Computed values

Calculations on an O atom (bonded to 1 Ga and 2 Zn; 3.08 Å from the defect) at an O vacancy holding one H (charge +1; as H on metal; the missing O was bonded to 2 Ga and 1 Zn; nearest metals Ga at 1.9 Å, Zn at 2.0 Å, Ga at 2.5 Å, Ga at 2.5 Å and Zn at 3.5 Å) in Ga-Zn-O in the amorphous phase (Ga:Zn at. ratio 2:1) with HSE06 on r²SCAN geometries (remark: such values missed their lab check; a learned potential made the glass; includes a lasting rearrangement of the glass) yield a ¹⁷O quadrupolar coupling constant C_Q of 4.11 MHz.
Calculations on rock salt Al0.67Sc0.33N with C on 4.17% of the anion sites and O on 4.17% of the anion sites (stress-free, one quasi-random Al32Sc16C2N44O2 cell) with HSE06 on r²SCAN+rVV10 geometries (remark: the same calculation in r2SCAN+rVV10 missed its lab check) yield a ΔE relative to wurtzite of 126.6 meV per formula unit.